Compound  Symmetry  Case  Functional  Remark  Result
RuCuAl3  I4mm  -  DFT-r2SCAN  -  formation enthalpy -0.48 eV per atom
ordered CaSn0.5Ge0.5Se2  P2/m  point defect Al_Ge, 1 in every 4 substituted  r2SCAN+SOC  doubtful: it includes the strain energy of another functional's geometry  substitutional energy 0.01 eV